Computed values

With r2SCAN+rVV10, we obtain for a film of hexagonal BN(0001) on hexagonal GaN(0001)A an interfacial work of separation of 0.58 J/m2, a smallest atom-to-atom distance between the two slabs of 1.58 Å and an interface dipole Δ of 0.75 eV.
Calculations on a film of TiSi2(010) [Cmcm] on ScBO3(10-14) with r2SCAN+rVV10 (remark: this method failed a lab check: work of separation) yield an interfacial work of separation of 1.15 J/m2.